{"compound": "clean W(100) surface", "system": "one impact of a neutral 8 eV He atom, incident along the normal, on a line that passes 0.93 Å from W at the top and 1.44 Å from W 1.5 Å below the top, slab at 0 K, at the moment of the greatest force on the projectile", "method": "RPBE on r²SCAN geometries", "remark": "not checked against measurements; one trajectory, not a mean", "potential energy U, with U = 0 for the slab at rest and the projectile infinitely far away [eV]": 5.20}
{"compound": "zinc-blende CdS", "space_group": "No. 216", "system": "As atom occupying a Cd lattice site (As_Cd)", "method": "r²SCAN with HSE06 band edges", "remark": "a further charge may be stable", "lowest charge state that is stable [e]": 0.00}
{"compound": "the gas-phase ion-pair formation e⁻ + SiI(OMe)2 → SiI(OMe)⁻ + OCH3⁺ (rearranged) + e⁻", "method": "CCSD(T)//ωB97X-D3(BJ)", "remark": "not checked against measurements", "thermochemical threshold at 0 K [eV]": 9.28}
{"compound": "Ca₃Hg₂", "space_group": "No. 127", "system": "after r2SCAN structural relaxation", "method": "HSE06", "⟨vF⟩ [×10⁵ m/s]": 6.73}